{"formula": "AlB2N2P", "sg": "P3m1", "case": "-1.5% biaxial strain in the (0001) plane", "xc": "GGA-PBE", "E_strained − E_unstrained [meV per atom]": 5.916, "average in-plane normal stress (+ tensile, − compressive) [GPa]": -6.864}
{"formula": "c-BN", "case": "+1.5% biaxial strain in the (001) plane", "xc": "r²SCAN", "E_strained − E_unstrained [meV per atom]": 7.133, "average in-plane normal stress (+ tensile, − compressive) [GPa]": 13.14}
{"formula": "rhombohedral ordered Sc₀.₅In₀.₅N", "sg": "No. 160", "case": "+2.25% uniaxial strain along [11-20], other dimensions held", "xc": "PET-OMat-S (machine-learned potential)", "E_strained − E_unstrained [meV per atom]": 5.020, "σ_uniaxial (tensile > 0) [GPa]": 4.566}
{"formula": "InP", "case": "+1.5% uniaxial strain along [001]", "xc": "PET-MAD-S 1.6 (machine-learned potential)", "E_strained − E_unstrained [meV per atom]": 1.021, "σ_uniaxial (tensile > 0) [GPa]": 0.827}
{"formula": "zinc-blende ZnO", "case": "-1.5% uniaxial strain along [111]", "xc": "revPBE", "E_strained − E_unstrained [meV per atom]": 1.487, "σ_uniaxial (tensile > 0) [GPa]": -2.349}
{"formula": "CuAu-ordered GaP₀.₅As₀.₅", "case": "-2% biaxial strain in the (001) plane", "xc": "LDA", "E_strained − E_unstrained [meV per atom]": 7.322, "average in-plane normal stress (+ tensile, − compressive) [GPa]": -2.853}
{"formula": "rhombohedral B₂AsSb", "sg": "No. 160", "case": "+3% biaxial strain in the (11-20) plane", "xc": "PET-MAD-S 1.6 (machine-learned potential)", "E_strained − E_unstrained [meV per atom]": 24.12, "average in-plane normal stress (+ tensile, − compressive) [GPa]": 7.671}
{"formula": "tetragonal TiSb₂", "sg": "No. 140", "case": "+0.5% biaxial strain in the (001) plane", "xc": "vdW-DF2", "E_strained − E_unstrained [meV per atom]": 0.649, "average in-plane normal stress (+ tensile, − compressive) [GPa]": 0.577}
{"formula": "rock-salt BaTe", "sg": "Fm-3m", "case": "-1% biaxial strain in the (110) plane", "xc": "PET-OMat-S+D3(BJ) (machine-learned potential)", "E_strained − E_unstrained [meV per atom]": 1.595, "average in-plane normal stress (+ tensile, − compressive) [GPa]": -0.602}
{"formula": "tetragonal In₂AlN₃", "sg": "No. 119", "case": "+3.6% uniaxial strain along [001]", "xc": "PET-OMat-S (machine-learned potential)", "E_strained − E_unstrained [meV per atom]": 6.522, "σ_uniaxial (tensile > 0) [GPa]": 4.323}
{"formula": "2H-Si", "case": "-1.5% biaxial strain in the (10-10) plane", "xc": "r²SCAN", "E_strained − E_unstrained [meV per atom]": 6.659, "average in-plane normal stress (+ tensile, − compressive) [GPa]": -3.610}
{"formula": "trigonal MgZn₂O₃", "sg": "No. 156", "case": "+1% uniaxial strain along [0001]", "xc": "rigid-ion Morse (force field)", "E_strained − E_unstrained [meV per atom]": 0.622, "σ_uniaxial (tensile > 0) [GPa]": 1.743}